With PBEsol ΔSCF on r²SCAN+rVV10 geometries, we obtain for a surface Ge atom (bonded to 3 Si, and to C of the adsorbate; 1.9 Å below the adsorbate-free surface's top heavy atom) beside reacted GaEt3 (split into C4H10ClGa (with Cl from the slab, on Cl) and C2H5 (on Ge)) on (100)-oriented Si0.5Ge0.5 in the 2×1 dimer reconstruction with one chemisorbed Cl at every dimer atom (areal coverage of 0.82 per square nanometer) (remark: its lab check passed, but had no case like this; one random arrangement of the alloy; a 3p hole stands in for the 3d one; other products may be lower) a Ge 3d5/2 BE (vs. E_vac of the adsorbate-free surface, one-point calibration to experiment) of 34.98 eV and a XPS chemical shift of Ge 3d5/2 from the substrate component of 0.02 eV.